VRe$_{2}$O$_{9}$ [Cmc2$_{1}$] by r2SCAN+U+rVV10 → average Bader volume of V 7.4 Å^3, average Bader volume of Re 11.3 Å^3, average Bader volume of O 16.1 Å^3
Zr6O [P-31c] by DFT (r2SCAN) → average Bader volume of Zr 22.1 Å^3, average Bader volume of O 10.4 Å^3
ordered Sr$_{2.5}$Ca$_{0.5}$Bi$_{2}$ [C2/m] by r2SCAN+rVV10 → average Bader volume of Sr 23.7 Å^3, average Bader volume of Ca 18.6 Å^3, average Bader volume of Bi 64.9 Å^3
SrTiO$_{3}$ [P2$_{1}$/m] by DFT (r2SCAN) → average Bader volume of Sr 18.3 Å^3, average Bader volume of Ti 7.9 Å^3, average Bader volume of O 18.2 Å^3
Ba$_{2}$Au$_{4}$In$_{2}$Al [I4/mmm] by DFT (r2SCAN) → average Bader volume of Ba 25.7 Å^3, average Bader volume of Au 30.7 Å^3, average Bader volume of In 25.1 Å^3, average Bader volume of Al 9.6 Å^3
Sr$_{3}$LaNb$_{3}$O$_{12}$ [R3] by DFT (r2SCAN) → average Bader volume of Sr 16.1 Å^3, average Bader volume of La 17.6 Å^3, average Bader volume of Nb 9.1 Å^3, average Bader volume of O 13.4 Å^3
Y$_{5}$Pt$_{2}$As [I4/mcm] by DFT (r2SCAN) → average Bader volume of Y 17.9 Å^3, average Bader volume of Pt 33.6 Å^3, average Bader volume of As 36.8 Å^3
Mn$_{3}$(PO$_{4}$)$_{2}$ [P2$_{1}$/c] by r2SCAN+U → average Bader volume of Mn 10.9 Å^3, average Bader volume of P 2.8 Å^3, average Bader volume of O 14.9 Å^3